Computed values

FeSi-type RuSi, substitutional Ti on the Ru site (TiRu), 1 out of 16 / HSE06 / computed occupied-unoccupied gap: 0.000 eV
alpha2-Ti₃Al, substitutional Ni on the Ti site (NiTi), 1 out of 18 / HSE06 / computed occupied-unoccupied gap: 0.000 eV